Within rMS-RPBEl, WV$_{2}$Re$_{2}$Al [Pm] (2:2 superlattice) (remark: doubtful: it includes the strain energy of another functional's geometry) is found to have a formation energy of -0.05 eV per atom.

MoFe$_{3}$ [Cmcm] was studied in r2SCAN (remark: doubtful), where its lattice constant a equals 5.916 Å, its lattice constant b equals 8.292 Å, its lattice constant c equals 4.117 Å, its density equals 8.666 g/cm³, its mean distance to the nearest neighbour equals 2.508 Å and its mean distance from Mo to its 14 nearest neighbours equals 2.720 Å.

TaWRu$_{4}$In$_{2}$ [P$\bar{3}$m1] (3:3 superlattice) was studied in r2SCAN, where its density equals 13.23 g/cm³, its mean distance to the nearest neighbour equals 2.712 Å, its lattice constant a equals 4.461 Å, its lattice constant c equals 21.82 Å, its mean distance from Ta to its 8 nearest neighbours equals 2.739 Å and its mean distance from W to its 8 nearest neighbours equals 2.722 Å.

Within r2SCAN, NiPtCu6 [P4/nmm] (2 + 2 superlattice) is found to have a density of 11.11 g/cm³, a mean distance to the nearest neighbour of 2.526 Å, a lattice constant a of 3.675 Å, a lattice constant c of 14.05 Å, a mean distance from Pt to its 12 nearest neighbours of 2.600 Å and a mean distance from Ni to its 12 nearest neighbours of 2.523 Å.

La$_{2}$Pd$_{4}$Sb$_{2}$AsP [P2$_{1}$/m] (2:2 superlattice) was studied in r2SCAN, where its density of states within about 0.4 eV of the Fermi level equals 0.367 states/eV per atom.

Within r2SCAN-L, CdTi$_{2}$C [R$\bar{3}$m] is found to have a volume of 15.0 Å³ per atom.

Within SOGGA, AgIn$_{3}$SbAsSe$_{2}$ [Pmm2] (1:1 superlattice) is found to have a formation energy of -0.18 eV per atom.

Within PBEsol, KRbCu$_{2}$C$_{4}$ [P4/mmm] (1:1 superlattice) (remark: doubtful) is found to have an electron effective mass of 0.49 electron masses.